A C atom (in a molecule with no bond to the surface; bonded to 3 F and C) of intact adsorbed CF3COOH on Si(100)-(2×1) with every dimer capped by one OH and one H, the OH groups aligned on one side of the row (coverage 0.85 per nm²) was studied in r2SCAN ΔSCF on r2SCAN+rVV10 geometries (remark: the surface is metastable, as it has a lower form; at best metastable, as a reacted form is lower; less sure, as electrons probably drifted into a level that the hole pulls down), where its C 1s binding energy (referenced to the vacuum level of the adsorbate-free surface, calibrated to one measured line) equals 297.50 eV.
Within ωB97M-V//ωB97X-D3(BJ), the gas-phase protolysis SiH(N(CH3)2)3 + HCl → SiCl(N(CH3)2)3 + H2 is found to have a ΔH_r(T = 298 K) of -108.4 kJ mol⁻¹, a Gibbs free energy of the products relative to the reactants at 100 °C and 1 bar of -101.0 kJ mol⁻¹, a Gibbs free energy of the products relative to the reactants at 200 °C and 1 bar of -99.1 kJ mol⁻¹, a Gibbs free energy of the products relative to the reactants at 300 °C and 1 bar of -97.5 kJ mol⁻¹ and a Gibbs free energy of the products relative to the reactants at 400 °C and 1 bar of -96.0 kJ mol⁻¹.
the reaction MoH2* + H* → MoH* + H2* on Mo/Si-terminated tetragonal MoSi2(110) was studied in r2SCAN+rVV10//rev-vdW-DF2 (remark: this method puts whole depositions too far uphill), where its ΔE_r (each adsorbed species calculated separately) equals 0.68 eV.
Within HSE06 ΔSCF, an O atom (bonded to 1 Si at 1.62 Å and 2 Al at 1.81 to 2.09 Å; 3.1 Å from the defect's centre; 3.1 Å into the amorphous Al2SiO5 from the interface at the Ga face (0001) of GaN) at a Ga dangling bond (backed by three N) with added OH (charge 0; 0.2 Å into the amorphous Al2SiO5 from the interface at the Ga face (0001) of GaN) in a stack of Al2SiO5 on GaN(0001) (remark: atoms' shifts narrowly missed their lab check; one small model of the interface) is found to have a defect-induced shift in the O 1s binding energy of the same atom of 0.47 eV.
Within harmonic transition-state theory on r2SCAN+rVV10//rev-vdW-DF2, the reaction SiH3N(CH3)2* → SiH2N(CH3)2* + H* on Si-terminated CoSi2(111) precovered with 3.4 acac per nm² (1.49 nm² cell, acac: acetylacetonate) (remark: the same calculation in rev-vdW-DF2 missed its lab check on clean surfaces' barriers; the layer has a lower arrangement that the search missed; the surface itself rearranges; counts from the reactant's rearranged layer; the top may be too high, as its layer is in a higher form than the reactant's; may be too fast, as any rise to the separated fragments isn't counted) is found to have a log₁₀ of the reaction probability per gas-surface collision at 300 °C, without blocking by the layer of -17.6.
A surface O atom (bonded to H and 3 Zn; donating an H bond to O; 1.8 Å below the adsorbate-free surface's top heavy atom) beside reacted hexafluoroacetylacetone (enol) (split into C5HF6O2 (on Zn) and H (on O)) on hydroxylated wurtzite ZnO(10-10) bearing terminal OH, bridging OH and H2O at 3.0, 3.0 and 3.0 per nm² respectively (coverage 0.75 per nm²) was studied in r2SCAN on r2SCAN+rVV10 geometries (remark: other products may be lower), where its Bader atomic charge q(O) in the electronic ground state equals -1.31 e and its net Bader charge of the core-ionized oxygen atom, core-hole charge included equals -0.85 e.
Within DD-r2SCAN, a N_O-C_O pair in alpha-alumina (in its lowest form at each charge) (remark: the spin is unsure; not checked against measurements) is found to have a relaxation volume for q = +1, E_F at the VBM of 7.0 Å³ and a ΔV_rel (q = +1, E_F = E_C) of 15.0 Å³.
Within HSE06, a P_N-B_Ga pair in wurtzite gallium nitride [P63mc] (charge +1, spin 1/2, about Cs symmetry, nucleus: Ga with 3 N at 1.92 to 1.93 Å and 1 P at 2.26 Å, 2.26 Å from the atom with the most spin) (remark: this charge is never the stable one) is found to have a C_Q(⁶⁹Ga) of 13.2 MHz, an asymmetry of the EFG tensor of 0.29, a site spin magnetisation (Voronoi-cell integration) of 0.009 electrons, a PAW-sphere s spin population of the atom of -0.002 electrons, a N_p↑ − N_p↓ in the atom's PAW sphere of 0.002 electrons and a d-projected spin magnetization within the atom's PAW sphere of 0.005 electrons.
diffusion of P along the (20-21)[1-210] symmetric tilt GB in hcp Ru was studied in r²SCAN (remark: this method missed its lab check), where its energy change on segregation from the lowest-energy site in bulk Ru (negative if energetically favourable) equals -1.37 eV.
Within PBE0-D3(BJ)//ωB97X-D3(BJ), the reactant complex of the gas-phase ligand exchange In(CH3)3 + SiCl(CH3)3 → In(CH3)2Cl + Si(CH3)4 (singlet) (remark: not checked against measurements) is found to have a H − H(separated reactants) at 298 K of -27.8 kJ mol⁻¹.
Within r²SCAN, an O atom (bonded to 4 Zn; 2.79 Å from the defect) at interstitial H (charge -1; as H on metal; nearest metals In at 1.8 Å, Zn at 2.7 Å, In at 2.8 Å, Zn at 2.9 Å and Zn at 2.9 Å) in a-In-Zn-O (cation ratio In:Zn = 1:5) (remark: such values missed their lab check; a learned potential made the glass; usually not the lowest form at this charge; includes a lasting rearrangement of the glass) is found to have a C_Q(¹⁷O) of -2.22 MHz and an asymmetry η_Q of the quadrupole coupling tensor of 0.35.
Within RPBE + dilute-defect thermodynamics with r2SCAN vibrations, interstitial Si in WSi2 [I4/mmm] (in an open site, not as a dumbbell, lowest such form found) (remark: not checked against measurements; may not be converged with the cell's size) is found to have a log₁₀ of the thermal-equilibrium defect concentration per lattice site at 400 °C at exact stoichiometry of -39.3, a lg c_d at thermal equilibrium, 400 °C, +0.2 at.% Si off stoichiometry, c_d per lattice site of -34.2 and a lg c_d at thermal equilibrium, 400 °C, +0.2 at.% W off stoichiometry, c_d per lattice site of -48.6.
interfacial In in the Rh(111)/Si3N4(0001) coincidence interface (beta polymorph of Si3N4) (one solute atom per 1.56 nm², matched at 25:3 surface cells, rotated by 30°, Si3N4 strained by 2% and 2%) was studied in r²SCAN (remark: not checked against measurements; an idealized interface, with no sites tried inside the Si3N4; the host has moments that may be an artifact; may not be fully relaxed; the fracture surfaces are metastable), where its surface segregation energy, substitutional solute in bulk Rh to the Rh fracture surface, negative if bound equals -1.35 eV.
Within HSE06 ΔSCF on r2SCAN geometries, a Ta_Zr-Si_Zr pair in m-zirconia (charge -1, atom: O with 1 Ta at 2.05 Å and 2 Zr at 2.13 to 2.20 Å, 2.0 Å from the defect) (remark: such values missed their lab check) is found to have a ΔE_B(O 1s) relative to the same site in the perfect lattice of -0.72 eV and a ΔE_B(O 1s) relative to the perfect-crystal O site average of -0.47 eV.
Within r2SCAN+rVV10, SiH3(NiPr2) on (2×1) Si0.5Ge0.5(100) with the dimer dangling bonds saturated by chlorine, one Cl per dimer atom (coverage 0.82 per nm², intact) (remark: one random arrangement of the alloy; at best metastable, as a reacted form is lower in r2SCAN+rVV10) is found to have a deformation energy of the surface of 0.00 eV, a distortion energy of the adsorbate, E_dist,ads of 0.00 eV, an interaction energy between the deformed adsorbate and the deformed surface of -0.42 eV and a non-local dispersion part of the adsorption energy of -0.32 eV.
Within HSE06, the point defect Ca_Sn in rutile tin dioxide (charge 0, spin 1, about C2v symmetry, nucleus: Sn with 6 O at 2.00 to 2.09 Å, 3.67 Å from the atom with the most spin, mean of 4 alike) is found to have a site spin magnetisation (Voronoi-cell integration) of 0.000 electrons.
Ti(0001) with one Ti atom 4.5 Å below the surface replaced by H (H sits at the side of the vacancy, whose formation is included) was studied in BEEF-vdW on rescaled rev-vdW-DF2 geometries (remark: the same calculation in rev-vdW-DF2 missed its lab check on pure metals; magnetic, but relaxed without spin), where its energy to substitute H for Ti, with H from ½ H2(g) and Ti returned to Ti(s) equals 1.56 eV.
One Ne atom in amorphous Al3O3N (at one cell's bottleneck, in a ring of 5 Al, 1 N and 4 O atoms, centred 1.8 Å from the nearest atom of the undisturbed glass, closest contact Ne to O 2.22 Å) was studied in rev-vdW-DF2 on r2SCAN+rVV10 geometries (remark: not checked against measurements; a learned potential made the glass; bonds of the glass change), where its energy barrier for permeation from the gas phase to the highest saddle point on the most favourable path through the glass equals 2.28 eV and its energy barrier for diffusion along the easiest path through the glass (highest point minus lowest-energy site) equals 1.29 eV.
Within HSE06 on r2SCAN geometries, a Zn atom (bonded to 5 O; 2.65 Å from the defect) at interstitial H (charge +1; as a hydroxyl; nearest metals Zn at 2.4 Å, Zn at 2.4 Å, Zn at 2.5 Å, Zn at 2.7 Å and In at 2.7 Å) in a-InGaZnO (In:Ga:Zn = 1:1:4) (remark: such values missed their lab check; a learned potential made the glass; the sign means little, as η is near 1) is found to have an electric quadrupole interaction constant C_Q(⁶⁷Zn) of -9.0 MHz.
An O atom (bonded to 2 Ga and 1 Zn at 1.84 to 2.01 Å) (the lower in coupling of 2 such) in a-Ga-Zn-O (cation ratio Ga:Zn = 1:1) (defect-free, quenched sample 8) was studied in HSE06 on r2SCAN geometries (remark: such values missed their lab check; a learned potential made the glass; the sign means little, as η is near 1), where its C_Q(¹⁷O) equals -5.38 MHz.
the gas-phase protolysis Ti(OH)3Cl + H2O → Ti(OH)4 + HCl was studied in ωB97X-D3(BJ), where its 298 K reaction entropy at 1 bar equals -5.4 J/(mol K) and its zero-point energy correction to the reaction enthalpy equals -7.9 kJ mol⁻¹.
The etch step (*C)3CH + CH3(g) → (*C)3C• + CH4(g) (CH3• taking H) on H-terminated diamond(111), one H per top-layer C atom (0.88 nm² cell) was studied in r2SCAN+rVV10 (remark: its k-points omit Γ, so the gap may be too wide), where its position of the slab's lowest empty electronic level after the step and loss of any gaseous product (vacuum level set to zero) equals -1.83 eV.
HF2⁻-mediated Si–Si scission of SiH3-SiH3 (a cluster representing silicon) in aqueous medium (no further explicit waters, etchant at 1 mol/L, associative path) was studied in ωB97M-V/SMD//B3LYP-D4 (remark: this method missed its lab check; the change with temperature is unreliable; B3LYP-D4 and ωB97M-V disagree, so the saddle may be misplaced; with so few waters the barrier may be far off), where its Gibbs free energy of activation ΔG‡ at 80 °C for the greatest climb from the reactants or any previously reached minimum equals 76.3 kJ mol⁻¹ and its log10 of the Eyring rate constant per bond (s⁻¹) at 80 °C and 1 M etchant equals 1.6.
The point defect Fe_In in zincblende indium phosphide [F-43m] (charge -1, spin 2, about D2d symmetry) was studied in DD-PBE0 on HSE06 geometries, where its summed spin population Σρ(Fe) equals 3.50 electrons, its summed spin population Σρ(In) equals 0.17 electrons and its summed spin population Σρ(P) equals 0.33 electrons.
MoO2Br2 adsorbed on the Si-terminated Mo3Si(110) surface pre-covered by 16.3 O nm⁻² (1.35 nm² cell) was studied in RPBE//rev-vdW-DF2 (remark: the same calculation in rev-vdW-DF2 missed its lab check on clean surfaces; the surface itself rearranges; the layer rearranges into a lower form than its reference; it may split as it lands; the layer has a lower arrangement that the search missed; the search may have missed a lower arrangement of the layer; may include a further rebuilding of the surface), where its E_ads (negative if bound) equals -1.76 eV.
Within HSE06 on r2SCAN geometries, an In atom (bonded to 6 O; 3.80 Å from the defect) at an O vacancy holding one H (charge -1; as H on metal; the missing O was bonded to 2 In and 1 Zn; nearest metals In at 1.4 Å, In at 2.0 Å, Zn at 3.1 Å, Zn at 3.2 Å and In at 3.7 Å) in amorphous In-Zn oxide (In:Zn = 2:1) (remark: such values missed their lab check, which had only other elements; a learned potential made the glass; metals trap two of the electrons, and in HSE06 such forms are almost never as stable as charge +1; includes a lasting rearrangement of the glass) is found to have a ¹¹⁵In quadrupolar coupling constant C_Q of 222 MHz.
Within rev-vdW-DF2, the band of the Mo-O stretch of OH bonded to Mo (one mode per cell) at the reacting site before the step O-MoCl3(OH)* + H2O → O-MoCl2(OH)2* + HCl (earlier: MoCl5 binds at O-H and loses Cl as HCl, then H2O replaces the grafted group's Cl with OH, releasing HCl) on hydroxylated α-cristobalite SiO2(101) (single silanols, 4.9 OH/nm²) (1.6 nm² cell) is found to have a ⟨d⟩ of the stretching bonds of 1.871 Å.
the second transition state in the aqueous cleavage of the Sn-O bond of Sn(CH3)(OH)2-OSn(OH)2CH3 (a cluster model of a tin-oxo resist) by two HF (3 further explicit waters, etchant at 1 mol/L, its parts already together, a path on which the metal first binds the new group; at this point: Sn-F forms and H transfer) was studied in B3LYP-D4/C-PCM, where its distance between the central Sn and the leaving O equals 2.175 Å, its imaginary-mode frequency ν_i (magnitude) equals 79 cm-1, its incipient Sn–F bond length equals 2.765 Å and its angle of the bond being formed to the leaving-group bond equals 74 °.
Within PBEsol on HSE06 geometries, a C_N-B_Al pair in w-aluminum nitride (charge +2, spin 1/2, about Cs symmetry, nucleus: N with 4 Al at 1.86 to 1.93 Å, 3.32 Å from the atom with the most spin, mean of 2 alike) is found to have a ¹⁴N isotropic hyperfine coupling constant of 3.76 MHz, a ¹⁴N anisotropic hyperfine constant b (A∥ = a + 2b) of 1.41 MHz and a site spin magnetisation (Voronoi-cell integration) of 0.026 electrons.
Within r²SCAN, a N_O-Ge_La pair in A-lanthanum oxide (in its lowest form at each charge) (remark: not checked against measurements) is found to have a trap level E_t − E_v (2+/0) of 1.27 eV, a pressure coefficient of ε(+2/0) − E_V of -6 meV/GPa and a shift per unit pressure of the (+2/0) trap depth measured from the conduction band edge, E_C − E_T of 7 meV/GPa.
Within r2SCAN+rVV10, a Si atom (in F3Si; bonded to 3 F, and to O of the surface) of reacted SiF4 (split into F3Si (on Ga and O) and F (on Ga)) on clean β-Ga2O3(010) surface (coverage 0.73 per nm²) (remark: the surface is metastable, as it has a lower form; other products may be lower) is found to have a smallest bond length d(Si–F) of 1.56 Å, a maximum Si–F bond length of 1.63 Å, a Si–O(surf) bond length of 1.58 Å and a height h above the top non-H atom of the adsorbate-free slab of 1.9 Å.
Within ωB97M-V/SMD//B3LYP-D4 with 12 explicit outer waters, Ru(C2O4)2(OH)(H2O)²⁻ (aq) (octahedral, doublet, ligand bound by 4 carboxyl O; ligand, in any protonation state: oxalate) is found to have a net intrinsic atomic orbital charge of the outer-sphere water molecules of -0.38 e.